First-principles data

* WMoSe2Te2 [Cm, #8], +2.4% uniaxial strain along [010], other dimensions held: LDA orientationally averaged effective hole mass (harmonic average) 1.176 m0
* MgGeN2 (magnesium germanium nitride) [R-3m, #166]: SCAN orientationally averaged effective hole mass (harmonic average) 0.679 m0
* SrMg2P2 [P-3m1, #164]: PBE+D3(BJ) orientationally averaged effective hole mass (harmonic average) 0.332 m0
* Ge3Si3N8 [C2], +1.2% biaxial strain in the (010) plane: PBE (remark: doubtful) orientationally averaged effective hole mass (harmonic average) 1.450 m0
* defect chalcopyrite cadmium thioaluminate [I-4, #82]: TASK (remark: doubtful) orientationally averaged effective hole mass (harmonic average) 1.990 m0
* AsCl3 (arsenic(III) chloride) [R-3, #148], at 1 GPa: rev-vdW-DF2 orientationally averaged effective hole mass (harmonic average) 2.764 m0
* Pb2HfSnO6 [P4/mmm, #123], at 15 GPa: PBEsol orientationally averaged effective hole mass (harmonic average) 0.447 m0
* Sn2ZrTiO6 [R3m, #160]: r²SCAN orientationally averaged effective hole mass (harmonic average) 0.755 m0, relative energy vs. the Pmm2 polymorph -20.17 meV atom⁻¹
* Pb2TiSnO6 [Pmm2], +1.5% biaxial strain in the (001) plane: LDA orientationally averaged effective hole mass (harmonic average) 0.569 m0, strain energy per atom 3.921 meV atom⁻¹, average in-plane stress (tensile positive) 3.353 GPa
* cubic Rb2KScF6: r²SCAN (remark: doubtful) orientationally averaged effective hole mass (harmonic average) 5.775 m0
* Pb3HfTi2O9 [Cmmm, #65], at 2 GPa: PBEsol (remark: doubtful) orientationally averaged effective hole mass (harmonic average) 0.442 m0
* α-lead(II) fluoride [Pnma, #62]: LDA orientationally averaged effective hole mass (harmonic average) 1.661 m0
* Al2AsSb [P-4m2, #115], -2% uniaxial strain along [100]: PBEsol orientationally averaged effective hole mass (harmonic average) 0.187 m0, strain energy per atom 3.096 meV atom⁻¹, axial stress under uniaxial loading (tensile positive) -1.874 GPa
* Ba2InPO6 [P4/mmm, #123]: r²SCAN (remark: doubtful) orientationally averaged effective hole mass (harmonic average) 0.608 m0
* Sn3GeSi2N8 [Imm2, #44], -2.4% biaxial strain in the (010) plane: PBEsol orientationally averaged effective hole mass (harmonic average) 0.796 m0, strain energy per atom 19.98 meV atom⁻¹, average in-plane stress (tensile positive) -12.11 GPa
* NaCuO [I4/mmm, #139], -3% biaxial strain in the (100) plane: PBE orientationally averaged effective hole mass (harmonic average) 3.590 m0, strain energy per atom 7.696 meV atom⁻¹, average in-plane stress (tensile positive) -2.585 GPa